Relaxed structures from a DFT study of interstitial O near the interface of Al2O3 on GaN(0001)

They can include metastable forms and reference structures, such as a clean host or a free molecule. Learned potentials proposed many of the starting structures, and made any amorphous part.

A periodic cell (Al52Ga75H4N75O80), relaxed in r2SCAN:
286
Lattice="11.4785 0 0 -0.4415 11.47 0 -0.3313 -0.3754 23.6772" pbc="T T T"
N 0.73 9.931 0.009
N 2.499 3.94 0.085
N 7.848 5.405 0.117
N 0.311 1.561 0.201
N 8.657 2.299 0.213
N 10.895 4.586 0.179
N 4.741 6.203 0.16
N 6.886 8.514 0.218
N 3.844 9.305 0.183
N 6.48 0.075 0.297
N 1.645 6.937 0.299
N 9.996 7.71 0.291
N 9.117 10.778 0.299
N 5.59 3.152 0.411
Ga 5.103 1.347 0.743
Ga 2.125 2.12 0.689
Ga 2.461 10.553 0.683
Ga 10.424 2.831 0.815
Ga 7.391 3.665 0.767
Ga 4.245 4.448 0.784
Ga 1.16 5.126 0.804
Ga 9.571 5.898 0.802
Ga 6.546 6.684 0.771
Ga 3.435 7.501 0.788
Ga 0.281 8.223 0.846
Ga 10.939 11.2 0.774
Ga 8.249 0.575 0.917
Ga 8.655 8.964 0.873
Ga 5.59 9.746 0.876
N 5.148 1.36 2.744
N 2.079 2.132 2.68
N 3.404 7.494 2.748
N 2.493 10.555 2.688
N 10.923 11.286 2.739
N 8.252 0.591 2.841
N 10.466 2.865 2.766
N 7.381 3.659 2.774
N 4.267 4.437 2.764
N 1.186 5.175 2.759
N 9.593 5.931 2.781
N 6.505 6.717 2.756
N 0.318 8.246 2.79
N 8.695 9.005 2.82
N 5.599 9.783 2.811
Ga 6.474 0.098 3.417
Ga 3.376 0.853 3.355
Ga 0.33 1.601 3.369
Ga 8.707 2.382 3.416
Ga 5.601 3.149 3.357
Ga 2.501 3.9 3.378
Ga 10.908 4.657 3.401
Ga 7.825 5.448 3.389
Ga 4.733 6.229 3.37
Ga 1.641 6.961 3.387
Ga 10.03 7.722 3.403
Ga 6.928 8.502 3.414
Ga 3.812 9.289 3.372
Ga 0.763 10.029 3.398
Ga 9.163 10.788 3.414
N 3.395 0.875 5.319
N 0.326 1.626 5.333
N 5.618 3.168 5.323
N 2.517 3.922 5.338
N 7.826 5.459 5.343
N 4.736 6.237 5.327
N 1.64 6.978 5.344
N 3.833 9.3 5.331
N 6.49 0.122 5.359
N 8.714 2.404 5.368
N 10.918 4.681 5.36
N 10.037 7.744 5.358
N 6.941 8.533 5.364
N 0.76 10.043 5.35
N 9.163 10.817 5.367
Ga 4.289 4.448 5.941
Ga 8.266 0.613 5.989
Ga 5.155 1.39 5.968
Ga 2.078 2.141 5.991
Ga 10.492 2.9 5.998
Ga 7.384 3.68 5.977
Ga 1.2 5.204 5.998
Ga 9.595 5.964 5.986
Ga 6.507 6.744 5.965
Ga 3.399 7.513 5.957
Ga 0.323 8.26 5.991
Ga 8.723 9.029 5.99
Ga 5.601 9.805 5.975
Ga 2.514 10.568 5.988
Ga 10.929 11.322 6.005
N 8.272 0.625 7.939
N 5.156 1.411 7.911
N 2.081 2.16 7.949
N 7.401 3.698 7.925
N 4.3 4.473 7.882
N 9.595 5.977 7.933
N 6.527 6.775 7.905
N 3.408 7.535 7.902
N 0.332 8.27 7.944
N 8.748 9.047 7.938
N 5.612 9.843 7.922
N 2.515 10.59 7.934
N 10.504 2.909 7.957
N 1.202 5.22 7.966
N -0.532 11.331 7.958
Ga 5.619 3.194 8.52
Ga 4.752 6.268 8.495
Ga 6.962 8.579 8.532
Ga 6.489 0.166 8.581
Ga 3.407 0.892 8.6
Ga 0.333 1.626 8.64
Ga 8.727 2.408 8.562
Ga 2.556 3.943 8.554
Ga 10.895 4.708 8.598
Ga 7.83 5.493 8.575
Ga 1.662 7.017 8.586
Ga 10.054 7.748 8.598
Ga 3.844 9.322 8.553
Ga 0.773 10.04 8.623
Ga 9.179 10.837 8.591
N 5.627 3.231 10.441
N 4.774 6.311 10.406
N 6.464 0.241 10.53
N 8.74 2.424 10.498
N 2.597 3.96 10.508
N 7.809 5.516 10.531
N 10.063 7.733 10.543
N 6.976 8.65 10.456
N 3.841 9.351 10.485
N 9.203 10.866 10.531
N 3.391 0.906 10.55
N 0.336 1.613 10.624
N 10.876 4.724 10.568
N 1.692 7.011 10.562
N 0.79 9.997 10.579
Ga 7.393 3.7 11.048
Ga 1.224 5.203 11.025
Ga 4.376 4.548 11.067
Ga 6.499 6.848 11.095
Ga 3.482 7.565 11.108
Ga 8.763 9.087 11.104
Ga 5.615 9.903 11.08
Ga 8.267 0.642 11.197
Ga 5.118 1.52 11.209
Ga 2.111 2.196 11.199
Ga 10.479 2.911 11.159
Ga 2.527 10.586 11.213
Ga 9.534 6.006 11.29
Ga 0.333 8.218 11.265
Ga -0.521 11.255 11.299
H 8.294 0.562 12.73
O 6.595 7.401 12.839
O 7.344 3.366 12.869
O 4.861 4.845 12.862
O 1.142 5.056 12.858
O 3.885 7.489 12.9
O 9.081 8.967 12.921
O 5.306 10 12.884
O 4.712 2.058 12.97
O 1.84 2.46 13.022
O 10.428 3.031 13.086
O 9.062 6.145 13.134
O -0.25 10.742 13.087
O 2.556 10.838 13.076
O 0.243 7.869 13.161
Al 5.646 3.393 13.736
Al 8.147 7.679 13.684
Al 0.551 3.613 13.809
Al 5.288 8.387 13.821
Al 8.767 2.95 13.889
Al 4.047 6.039 13.947
Al 0.867 6.41 13.967
Al 4.147 10.908 13.972
Al 10.58 9.225 14.078
Al 1.139 11.181 14.284
Al 2.95 2.438 14.441
O 8.689 1.377 14.732
O 2.449 6.253 14.788
O 6.972 8.662 14.846
O 4.134 3.781 14.926
O -0.251 5.257 14.856
Al 9.392 5.781 14.918
O 5.597 0.51 14.958
O 4.251 9.436 14.987
O 3.125 0.763 15.145
O 5.11 6.869 15.057
O 9.691 7.673 15.086
O 0.446 0.816 15.189
O 6.669 3.045 15.221
O 9.012 4.062 15.182
O 0.724 9.67 15.2
O 9.45 10.291 15.193
O 1.447 3.156 15.328
Al 10.168 0.542 15.386
Al 7.067 1.227 15.571
O 7.579 6.011 15.578
Al 7.974 9.681 15.93
Al 6.525 7.351 16.121
Al 7.515 4.298 16.273
Al 4.568 0.896 16.459
Al 2.42 6.59 16.531
O 7.309 11.154 16.547
Al 0.661 2.052 16.609
Al 4.37 4.085 16.67
Al -0.142 5.155 16.687
Al 4.084 9.221 16.688
O 10.349 1.528 16.832
O 0.738 6.611 16.872
O 2.579 8.314 16.873
Al 0.975 9.233 16.884
O 9.738 5.904 16.965
Al 9.66 7.683 17.013
O 3.851 2.458 17.132
O 7.992 8.306 17.063
O 6.198 1.497 17.178
O 5.959 4.673 17.284
O 5.34 8.088 17.328
O 3.246 5.296 17.41
O 10.752 9.02 17.393
O 4.047 10.835 17.421
O 0.058 3.617 17.489
O 8.55 3.911 17.775
Al 9.571 2.527 18.036
Al 7.189 0.418 18.065
O 1.596 1.488 18.093
O 1.606 10.071 18.394
O 8.49 1.285 18.785
Al 3.21 2.345 18.77
Al 9.149 5.486 18.755
O 9.736 7.323 19.037
Al 5.069 7.755 19.048
Al 5.945 4.767 19.095
Al 10.219 9.408 19.082
Al 1.452 0.097 19.239
O 5.932 10.891 19.25
O -0.698 11.136 19.22
Al 4.135 10.777 19.341
Al 0.336 3.576 19.392
O 2.167 3.739 19.353
O 10.884 5.141 19.367
Al 2.947 5.41 19.372
O 4.685 6.076 19.427
O 1.777 6.796 19.407
O 3.782 8.938 19.35
O 8.627 10.192 19.354
O 10.584 2.295 19.505
O 4.868 3.364 19.469
O 3.626 0.801 19.566
Al 1.989 8.632 19.554
Al 9.836 0.591 19.732
O 7.567 5.266 19.678
Al -0.073 6.83 19.863
O 6.465 8.174 19.938
O 0.175 8.711 19.878
Al 7.078 9.759 19.909
O 1.612 0.152 21.015
Al 5.203 2.96 21.178
O 0.502 3.647 21.326
O 3.052 5.165 21.289
O 3.981 10.667 21.321
O 9.236 0.542 21.446
O 2.045 8.791 21.373
O 5.841 4.674 21.543
Al 3.208 0.559 21.61
O 6.425 1.817 21.57
O 3.528 2.412 21.631
O 8.756 3.393 21.563
Al 7.775 5.131 21.592
O 9.565 5.576 21.575
O -0.096 7.151 21.671
O 4.759 7.648 21.745
O 9.873 9.138 21.669
O 7.112 9.823 21.687
O 7.775 6.984 21.834
Al 0.284 8.952 21.773
Al 2.223 3.674 21.854
Al 6.513 8.134 21.92
Al 8.102 1.861 22.004
Al 10.37 4.106 21.977
Al 4.522 5.864 21.958
Al 3.627 9.052 21.996
Al 9.586 7.271 22.076
Al 8.722 10.37 22.146
H -0.011 1.152 22.855
H 6.171 -0.314 22.951
H 1.201 6.595 22.955
N 3.068 0.464 23.651

A periodic cell (Al52Ga75H4N75O80, charge +2), relaxed in r2SCAN:
286
Lattice="11.4785 0 0 -0.4415 11.47 0 -0.3313 -0.3754 23.6772" pbc="T T T"
N 0.797 10.116 0.023
N 8.748 2.416 0.09
N 2.523 4.012 0.058
N 10.931 4.8 0.109
N 6.53 0.195 0.224
N 0.318 1.711 0.184
N 4.757 6.263 0.177
N 1.671 7.07 0.245
N 6.959 8.602 0.17
N 3.901 9.368 0.182
N 10.085 7.901 0.298
N 9.165 10.884 0.268
N 7.959 5.925 0.503
Ga 5.093 1.447 0.676
Ga 2.142 2.205 0.692
Ga 7.241 3.41 0.726
Ga 2.537 10.633 0.739
Ga 10.464 3.021 0.781
Ga 4.292 4.468 0.765
Ga 1.238 5.24 0.787
Ga 3.454 7.584 0.817
Ga 0.379 8.414 0.84
Ga 5.643 9.874 0.834
Ga 10.969 11.356 0.791
Ga 8.312 0.684 0.851
Ga 9.825 6.128 0.941
Ga 8.693 9.109 0.909
Ga 6.379 6.947 0.951
N 7.387 3.747 2.647
N 5.175 1.459 2.662
N 2.104 2.217 2.665
N 10.493 2.994 2.724
N 4.297 4.511 2.722
N 1.221 5.276 2.733
N 2.537 10.637 2.704
N 10.948 11.39 2.734
N 8.282 0.708 2.773
N 9.646 6.052 2.84
N 6.487 6.844 2.85
N 3.424 7.577 2.754
N 0.353 8.354 2.773
N 8.717 9.11 2.827
N 5.639 9.881 2.767
Ga 3.42 0.949 3.349
Ga 6.497 0.208 3.38
Ga 0.351 1.709 3.361
Ga 8.73 2.493 3.384
Ga 5.615 3.231 3.35
Ga 2.538 3.985 3.367
Ga 10.962 4.747 3.432
Ga 7.834 5.53 3.363
Ga 4.717 6.287 3.417
Ga 1.661 7.058 3.402
Ga 10.069 7.858 3.448
Ga 3.859 9.373 3.382
Ga 0.796 10.136 3.411
Ga 9.181 10.908 3.414
Ga 6.95 8.63 3.467
N 6.512 0.197 5.321
N 3.417 0.948 5.302
N 0.34 1.704 5.314
N 8.731 2.484 5.326
N 5.639 3.237 5.295
N 2.532 3.993 5.321
N 7.842 5.526 5.308
N 4.742 6.299 5.347
N 1.655 7.052 5.345
N 3.861 9.367 5.328
N 0.778 10.119 5.348
N 10.942 4.756 5.364
N 10.057 7.83 5.375
N 6.962 8.613 5.388
N 9.179 10.898 5.353
Ga 4.304 4.504 5.945
Ga 11.386 -0.072 6.002
Ga 8.28 0.694 5.976
Ga 5.178 1.458 5.956
Ga 2.095 2.21 5.98
Ga 10.503 2.968 5.993
Ga 7.4 3.751 5.966
Ga 1.225 5.272 6.007
Ga 9.604 6.035 5.98
Ga 6.524 6.808 5.964
Ga 3.418 7.583 5.973
Ga 0.346 8.336 6.008
Ga 8.742 9.116 6.01
Ga 5.621 9.89 5.984
Ga 2.538 10.641 5.982
N -0.08 -0.092 7.949
N 8.288 0.676 7.921
N 5.171 1.456 7.895
N 2.091 2.203 7.933
N 10.513 2.955 7.943
N 7.41 3.745 7.907
N 4.312 4.513 7.878
N 9.601 6.026 7.922
N 6.539 6.82 7.901
N 3.42 7.581 7.91
N 8.761 9.101 7.946
N 5.625 9.893 7.921
N 2.526 10.633 7.923
N 1.215 5.266 7.965
N 0.345 8.317 7.951
Ga 5.632 3.235 8.517
Ga 2.569 3.98 8.548
Ga 4.766 6.305 8.497
Ga 6.972 8.622 8.533
Ga 6.507 0.212 8.572
Ga 3.42 0.933 8.584
Ga 0.344 1.67 8.633
Ga 8.735 2.457 8.553
Ga 10.901 4.752 8.587
Ga 7.839 5.533 8.571
Ga 1.675 7.06 8.592
Ga 10.063 7.792 8.599
Ga 3.858 9.369 8.552
Ga 0.785 10.089 8.624
Ga 9.191 10.889 8.598
N 5.628 3.25 10.438
N 4.779 6.324 10.412
N 6.482 0.26 10.514
N 3.396 0.92 10.53
N 8.741 2.454 10.483
N 2.602 3.975 10.497
N 7.81 5.535 10.525
N 10.065 7.755 10.542
N 6.982 8.672 10.458
N 3.851 9.378 10.481
N 9.214 10.892 10.537
N 0.339 1.632 10.614
N 10.874 4.745 10.553
N 1.698 7.031 10.563
N 0.794 10.019 10.578
Ga 1.224 5.216 11.002
Ga 10.477 2.93 11.147
Ga 7.39 3.721 11.053
Ga 4.375 4.56 11.07
Ga 6.505 6.872 11.084
Ga 3.488 7.593 11.094
Ga 8.768 9.115 11.104
Ga 5.625 9.932 11.075
Ga 8.275 0.677 11.192
Ga 5.129 1.523 11.181
Ga 2.116 2.209 11.178
Ga 2.531 10.608 11.209
Ga 9.534 6.023 11.28
Ga 0.335 8.237 11.26
Ga -0.513 11.273 11.316
H 8.314 0.609 12.724
O 1.124 5.015 12.826
O 6.585 7.391 12.842
O 7.319 3.337 12.864
O 4.812 4.789 12.898
O 3.9 7.521 12.886
O 9.078 8.963 12.925
O 5.327 10.023 12.881
O 4.732 1.95 12.959
O 1.837 2.424 13.003
O 10.415 2.993 13.077
O 9.039 6.131 13.127
O 0.228 7.837 13.148
O -0.248 10.702 13.103
O 2.549 10.808 13.076
Al 5.617 3.307 13.737
Al 8.146 7.672 13.666
Al 0.546 3.569 13.777
Al 5.301 8.413 13.808
Al 8.744 2.89 13.876
Al 4.066 6.073 13.9
Al 0.868 6.373 13.921
Al 4.145 10.925 13.954
Al 10.577 9.187 14.076
Al 1.146 11.091 14.313
Al 2.913 2.35 14.431
O 2.462 6.185 14.729
O 8.688 1.325 14.753
O -0.253 5.23 14.82
Al 9.373 5.732 14.894
O 6.971 8.631 14.852
O 5.58 0.472 15.001
O 4.135 3.589 14.952
O 4.259 9.439 14.973
O 5.085 6.866 15.077
O 9.651 7.625 15.087
O 0.472 0.745 15.211
O 3.115 0.693 15.163
O 6.67 2.965 15.208
O 8.977 4.028 15.152
O 0.722 9.562 15.219
O 9.461 10.248 15.224
O 1.425 3.108 15.311
Al 10.189 0.503 15.37
Al 7.058 1.174 15.589
O 7.553 5.958 15.666
Al 7.97 9.652 15.932
Al 6.513 7.33 16.124
Al 7.462 4.224 16.245
Al 4.539 0.838 16.482
Al 2.485 6.516 16.461
Al 0.675 2.009 16.614
Al -0.079 5.135 16.615
O 7.269 11.096 16.566
Al 4.306 3.95 16.671
Al 4.109 9.183 16.66
O 10.364 1.51 16.812
O 0.776 6.642 16.796
O 9.786 5.839 16.937
O 2.664 8.213 16.857
Al 0.98 8.961 16.862
Al 9.613 7.623 16.988
O 7.977 8.289 17.082
O 6.167 1.449 17.21
O 3.807 2.351 17.233
O 5.889 4.517 17.292
O 3.185 5.188 17.387
O 5.363 8.083 17.359
O 10.759 8.893 17.425
O 0.126 3.63 17.484
O 4.009 10.767 17.473
O 8.519 3.82 17.725
Al 9.519 2.433 18.01
Al 7.137 0.348 18.079
O 1.545 1.412 18.13
O 1.554 9.811 18.451
Al 9.096 5.363 18.61
O 8.491 1.167 18.758
Al 3.23 2.282 18.896
O 9.681 7.206 19.004
Al 5.829 4.631 19.085
Al 5.077 7.678 19.055
Al 10.28 9.309 19.091
Al 1.544 -0.054 19.171
Al 2.908 5.32 19.348
O 5.923 10.77 19.27
O -0.623 11.026 19.268
Al 0.312 3.477 19.35
O 2.139 3.67 19.384
O 10.703 4.96 19.441
O 4.623 6.012 19.365
O 1.648 6.634 19.435
O 8.696 10.112 19.387
Al 4.105 10.649 19.364
O 10.563 2.205 19.457
O 7.5 5.221 19.546
O 3.759 8.81 19.461
O 3.394 0.588 19.6
O 4.787 3.254 19.612
Al 1.943 8.438 19.641
Al 9.876 0.498 19.665
Al -0.215 6.671 19.817
Al 7.126 9.646 19.862
O 6.514 8.044 19.956
O 0.104 8.504 20.08
O 1.573 -0.301 21.117
O 6.734 2.131 21.339
O 0.523 3.611 21.309
O 3.047 5.146 21.3
Al 7.6 5.051 21.327
O 3.983 10.627 21.339
O 9.329 0.62 21.402
O 5.793 4.775 21.435
O 3.408 2.282 21.547
Al 5.203 2.934 21.452
O 8.981 3.831 21.459
O 2.034 8.628 21.472
Al 3.151 0.452 21.646
O 10.771 6.312 21.56
O 7.255 9.704 21.642
Al 0.47 9.576 21.745
Al 2.231 3.641 21.824
O 7.989 6.785 21.802
O 4.833 7.628 21.763
O 10.017 9.229 21.751
Al 8.359 2.119 21.859
Al 10.6 4.517 21.878
Al 6.627 8.024 21.891
Al 4.484 5.887 21.977
Al 3.662 8.999 21.991
Al 9.609 7.499 22.145
Al 8.77 10.458 22.119
H -0.035 1.317 22.84
H 6.223 -0.219 22.879
H 1.338 6.731 22.902
O 7.391 4.601 23.303
N 3.056 0.509 23.636
N 5.19 2.826 23.646

A periodic cell (Al52Ga75H4N75O80, charge +2, net moment 2 μB), relaxed in r2SCAN:
286
Lattice="11.4785 0 0 -0.4415 11.47 0 -0.3313 -0.3754 23.6772" pbc="T T T"
N 0.797 10.078 0.019
N 8.762 2.448 0.082
N 2.544 4.001 0.066
N 10.963 4.767 0.08
O 7.942 5.424 0.051
N 4.76 6.26 0.108
N 6.976 8.542 0.109
N 6.548 0.171 0.211
N 0.35 1.676 0.167
N 1.687 7.056 0.229
N 3.913 9.361 0.171
N 10.03 7.812 0.277
N 9.159 10.87 0.265
Ga 6.577 6.718 0.47
Ga 5.158 1.482 0.661
Ga 2.17 2.187 0.686
Ga 7.361 3.633 0.682
Ga 4.321 4.473 0.736
Ga 2.546 10.627 0.728
Ga 8.313 0.711 0.83
Ga 10.5 2.99 0.751
Ga 1.243 5.233 0.775
Ga 9.689 6 0.815
Ga 3.48 7.579 0.792
Ga 0.346 8.359 0.814
Ga 5.665 9.833 0.807
Ga 10.974 11.329 0.777
Ga 8.684 9.076 0.878
N 6.912 6.439 2.345
N 5.171 1.491 2.649
N 2.116 2.203 2.655
N 10.521 2.96 2.703
N 7.434 3.643 2.655
N 4.313 4.523 2.707
N 1.256 5.263 2.72
N 9.704 5.985 2.739
N 3.346 7.606 2.732
N 0.307 8.346 2.748
N 5.606 9.953 2.743
N 2.528 10.637 2.692
N 10.958 11.376 2.719
N 8.295 0.663 2.758
N 8.702 9.089 2.803
N 6.154 7.168 3.051
Ga 3.43 0.944 3.34
Ga 5.641 3.243 3.344
Ga 6.488 0.266 3.367
Ga 0.371 1.686 3.355
Ga 8.774 2.416 3.379
Ga 2.548 3.956 3.358
Ga 11.016 4.71 3.399
Ga 8.067 5.279 3.406
Ga 1.599 7.064 3.39
Ga 10.039 7.805 3.408
Ga 3.843 9.386 3.376
Ga 0.791 10.118 3.398
Ga 9.208 10.891 3.399
Ga 4.465 6.264 3.486
Ga 6.961 8.888 3.544
N 6.514 0.202 5.311
N 3.424 0.943 5.294
N 0.348 1.694 5.306
N 8.744 2.471 5.321
N 5.642 3.241 5.29
N 2.537 3.985 5.31
N 10.945 4.747 5.337
N 7.848 5.52 5.284
N 1.646 7.048 5.333
N 10.049 7.812 5.342
N 3.862 9.365 5.321
N 0.779 10.108 5.336
N 9.187 10.887 5.339
N 4.707 6.292 5.373
N 6.966 8.647 5.419
Ga 6.516 6.813 5.929
Ga -0.085 -0.078 6
Ga 8.287 0.682 5.977
Ga 5.179 1.46 5.959
Ga 2.1 2.201 5.98
Ga 10.515 2.959 5.99
Ga 7.403 3.73 5.969
Ga 4.301 4.483 5.967
Ga 1.227 5.264 6.002
Ga 9.621 6.029 5.984
Ga 3.393 7.599 5.996
Ga 0.336 8.33 5.999
Ga 8.766 9.111 6.022
Ga 5.601 9.912 6.012
Ga 2.534 10.641 5.981
N -0.078 -0.092 7.946
N 8.29 0.672 7.917
N 5.173 1.457 7.895
N 2.094 2.204 7.93
N 10.519 2.953 7.937
N 7.414 3.743 7.899
N 4.311 4.51 7.887
N 9.605 6.024 7.915
N 6.54 6.818 7.868
N 3.416 7.587 7.919
N 0.343 8.317 7.94
N 8.769 9.098 7.946
N 5.62 9.896 7.933
N 2.527 10.635 7.92
N 1.217 5.264 7.958
Ga 8.739 2.454 8.548
Ga 5.635 3.235 8.519
Ga 4.767 6.308 8.489
Ga 6.974 8.62 8.521
Ga 6.51 0.217 8.578
Ga 3.42 0.937 8.589
Ga 0.349 1.67 8.634
Ga 2.566 3.978 8.555
Ga 10.904 4.749 8.585
Ga 7.838 5.535 8.559
Ga 1.668 7.06 8.593
Ga 10.067 7.79 8.602
Ga 3.851 9.376 8.565
Ga 0.786 10.089 8.621
Ga 9.195 10.89 8.598
N 5.634 3.255 10.434
N 4.782 6.327 10.404
N 6.988 8.666 10.445
N 6.487 0.258 10.517
N 3.398 0.928 10.536
N 8.742 2.457 10.475
N 2.602 3.977 10.503
N 10.878 4.747 10.55
N 7.814 5.538 10.511
N 10.071 7.756 10.542
N 3.851 9.381 10.492
N 9.215 10.894 10.534
N 0.347 1.638 10.619
N 1.697 7.033 10.563
N 0.8 10.024 10.577
Ga 7.396 3.724 11.046
Ga 1.227 5.219 11.002
Ga 10.479 2.93 11.137
Ga 4.379 4.563 11.064
Ga 6.51 6.869 11.071
Ga 3.49 7.59 11.092
Ga 8.772 9.114 11.094
Ga 5.635 9.924 11.063
Ga 8.28 0.678 11.188
Ga 5.14 1.526 11.178
Ga 2.123 2.215 11.2
Ga 2.535 10.617 11.212
Ga 9.537 6.022 11.269
Ga 0.34 8.243 11.257
Ga -0.511 11.277 11.302
H 8.322 0.636 12.72
O 1.125 5.03 12.829
O 6.59 7.383 12.831
O 4.764 1.958 12.946
O 7.323 3.364 12.864
O 4.795 4.793 12.895
O 3.885 7.503 12.889
O 9.079 8.97 12.919
O 5.349 9.989 12.876
O 1.827 2.448 13.035
O 10.404 3.003 13.067
O 9.038 6.135 13.118
O -0.243 10.715 13.092
O 2.566 10.842 13.09
O 0.234 7.862 13.158
Al 5.611 3.322 13.723
Al 8.147 7.675 13.654
Al 0.517 3.593 13.778
Al 5.302 8.374 13.801
Al 8.74 2.892 13.864
Al 4.034 6.058 13.913
Al 0.855 6.385 13.921
Al 4.177 10.879 13.928
Al 10.577 9.207 14.062
Al 1.141 11.151 14.297
Al 2.857 2.404 14.495
O 8.664 1.334 14.755
O -0.279 5.238 14.8
O 2.434 6.203 14.759
O 6.972 8.617 14.85
Al 9.356 5.733 14.885
O 5.537 0.465 14.994
O 4.108 3.629 14.96
O 4.253 9.411 14.965
O 5.089 6.848 15.061
O 9.664 7.622 15.087
O 0.424 0.794 15.164
O 3.042 0.759 15.219
O 6.645 2.974 15.206
O 8.987 4.014 15.158
O 0.728 9.64 15.227
O 9.453 10.24 15.219
Al 10.153 0.497 15.364
O 1.364 3.159 15.355
Al 7.025 1.173 15.572
O 7.55 5.945 15.639
Al 7.963 9.641 15.935
Al 6.511 7.313 16.112
Al 7.473 4.217 16.242
Al 4.501 0.841 16.474
Al 2.429 6.496 16.503
O 7.252 11.093 16.55
Al 0.635 1.971 16.617
Al -0.131 5.041 16.591
Al 4.33 3.972 16.678
Al 4.078 9.157 16.651
O 10.344 1.411 16.855
O 9.759 5.819 16.935
O 0.765 6.46 16.92
O 2.591 8.219 16.857
Al 0.997 9.125 16.879
Al 9.637 7.61 16.984
O 7.987 8.273 17.079
O 6.143 1.446 17.191
O 3.819 2.38 17.249
O 5.912 4.536 17.299
O 5.337 8.052 17.343
O 3.248 5.225 17.42
O 10.794 8.886 17.425
O 3.977 10.756 17.449
O -0.021 3.544 17.502
O 8.507 3.81 17.739
Al 9.56 2.448 18.009
Al 7.14 0.374 18.06
O 1.53 1.414 18.127
O 1.569 9.867 18.476
Al 9.094 5.357 18.62
O 8.485 1.188 18.758
Al 3.258 2.307 18.911
O 9.702 7.199 18.993
Al 5.077 7.678 19.048
Al 5.87 4.629 19.082
Al 10.288 9.309 19.09
Al 1.539 -0.017 19.208
O 5.911 10.789 19.235
O 2.132 3.675 19.338
Al 2.921 5.315 19.345
O 8.7 10.119 19.346
Al 4.095 10.657 19.338
O -0.619 11.024 19.3
Al 0.31 3.45 19.364
O 4.661 6.008 19.449
O 3.758 8.812 19.43
O 10.553 2.194 19.501
O 10.696 4.937 19.477
O 1.678 6.641 19.461
O 3.402 0.613 19.601
O 7.513 5.216 19.592
Al 1.949 8.445 19.634
Al 9.863 0.495 19.657
O 4.813 3.293 19.653
Al -0.189 6.663 19.794
Al 7.125 9.683 19.823
O 6.521 8.079 19.916
O 0.116 8.505 20.07
O 1.587 -0.28 21.136
O 6.737 2.094 21.33
O 0.544 3.593 21.305
O 3.042 5.12 21.28
O 3.992 10.628 21.318
O 9.328 0.619 21.401
Al 7.625 5.108 21.397
Al 5.243 2.945 21.505
O 10.791 6.318 21.55
O 2.044 8.645 21.461
O 3.436 2.289 21.561
O 8.945 3.868 21.55
O 5.861 4.786 21.583
O 7.249 9.747 21.605
Al 3.179 0.459 21.654
O 7.999 6.849 21.746
O 4.84 7.649 21.724
O 10.019 9.235 21.74
Al 0.479 9.582 21.74
Al 2.244 3.628 21.845
Al 6.634 8.072 21.821
Al 8.356 2.117 21.862
Al 10.617 4.515 21.852
Al 4.477 5.901 21.886
Al 3.668 9.011 21.983
Al 9.624 7.506 22.12
Al 8.77 10.464 22.116
H 0.002 1.281 22.823
H 6.243 -0.225 22.866
H 1.343 6.711 22.885
N 3.103 0.509 23.639
N 5.282 2.878 23.652
